Computed values

[r2SCANh] Gd3BiMo6O24 (space group P1): r2SCANh band gap = 4.00 eV